First-principles data

1. NaCl-type CeN, +0.5% biaxial strain in the (111) plane: DFT (PBEsol) D(E) averaged from about 0.2 eV below to about 0.2 eV above EF 1.238 states/eV per atom, average vF 2.320 10⁵ m/s, energy difference ΔE with respect to the unstrained lattice 0.577 meV atom⁻¹, average in-plane stress (tensile positive) 1.325 GPa
2. SrPtGa (P213, No. 198): MACE-MPA-0 (machine-learned potential) ΔHf -0.85 eV/atom